DFT results

Within r2SCAN+U, K2Cu3PdF12 (potassium copper palladium fluoride) (C2, No. 5) is found to have a mean Bader charge (K) of 0.94 e, a mean Bader charge (Cu) of 1.46 e, a mean Bader charge (Pd) of 1.87 e and a mean Bader charge (F) of -0.68 e.